Computed values

Ni3Rh5Ir (space group P31m) (at the lattice parameters of Co5IrNi3) was studied in HSE06, where its density of states N(E) averaged over approximately E_F ± 0.2 eV equals 0.871 states/eV per atom.
SnC2N2O2 (space group P-1) was studied in r²SCAN+rVV10 (remark: doubtful), where its effective mass of electrons equals 1.84 m₀.
Within WC, InCuPtHf (space group F-43m) is found to have an E_form of -0.58 eV/atom.
Within optB88-vdW, AlGa2PN2 (space group Imm2) (remark: doubtful: it includes the strain energy of another functional's geometry) is found to have an E_form of -0.66 eV/atom.
Within PBEsol, NaBGeO4 (space group I-4) is found to have a G_H of 46.97 GPa, an aggregate Young's modulus Y (VRH) of 120.4 GPa, an elastic constant C11 of 174.7 GPa, an elastic constant C12 of 47.24 GPa and an elastic constant C13 of 65.41 GPa.
ordered Ba0.5Sr0.5Te (space group R-3m) was studied in PBEsol+D3, where its lowest zone-centre optic mode frequency (negative when imaginary) equals 85.15 cm-1.
Within Stillinger-Weber (force field), ordered HgS0.25Se0.25Te0.5 (space group R3m) is found to have a lowest zone-centre optic mode frequency (negative when imaginary) of 28.40 cm-1.
Within TASK, B5N4Sb (space group I-4) is found to have a calculated E_gap of 3.14 eV.